bare Ru(0001) slab, surface Ru atom (bonded to 9 Ru, and to Cl of the adsorbate; level with the adsorbate-free surface's top heavy atom; one of 5 alike) beside the adsorbed product of the step SiH2Cl* → SiH2* + Cl* (earlier: SiH2Cl2 dissociates at its bond to Cl), coverage 0.99 per nm²
functional: RPBE ΔSCF on r2SCAN+rVV10 geometries
remark: its lab check passed, but had no case like this; two H had left the Si atom beforehand, which the equation doesn't show; the product may have lower forms
BE(Ru 3d5/2) relative to the Fermi edge with single-line experimental calibration: 279.74 eV
Ru 3d5/2 BE shift from the substrate signal: -0.26 eV

clean RuAl(110) slab, surface Ru atom (bonded to 6 Al and 4 Ru, and to 2 I and Ti of the adsorbate; 0.4 Å above the adsorbate-free surface's top heavy atom) beside intact adsorbed TiI4, coverage 1.00 per nm²
functional: RPBE ΔSCF on r2SCAN+rVV10 geometries
remark: its lab check passed, but had no case like this; partly dissociated, with a bond stretched by over 18%; its calibration, in a metal, may not carry over; at best metastable, as a reacted form is lower
BE(Ru 3d5/2) relative to the Fermi edge with single-line experimental calibration: 279.07 eV

bare Ir(111) slab, Ru atom (bonded to 4 O, and to Ir of the surface) of intact adsorbed RuO4, coverage 0.98 per nm²
functional: PBEsol ΔSCF on r2SCAN+rVV10 geometries
remark: its lab check passed, but had no case like this; its calibration, in a metal, may not carry over; at best metastable, as a reacted form is lower; less sure for a transition metal in a compound
BE(Ru 3d5/2) relative to the Fermi edge with single-line experimental calibration: 282.07 eV

bare Mo(110), Ru atom (bonded to 7 C, and to Mo of the surface) of intact adsorbed tricarbonyl(2,3-dimethylbutadiene)ruthenium, coverage 0.89 per nm²
functional: PBEsol ΔSCF on r2SCAN+rVV10 geometries
remark: its lab check passed, but had no case like this; its calibration, in a metal, may not carry over; at best metastable, as a reacted form is lower; less sure for a transition metal in a compound
BE(Ru 3d5/2) relative to the Fermi edge with single-line experimental calibration: 280.58 eV